Simulation summary

cubic perovskite BaRuO3 [Pm-3m] (under uniaxial strain of +2% in the [111] direction) was studied in DFT (PBE) (remark: doubtful), where its D(E) averaged from about 0.2 eV below to about 0.2 eV above EF equals 0.520 states/eV per atom and its maximum local spin moment equals 1.154 μ_B.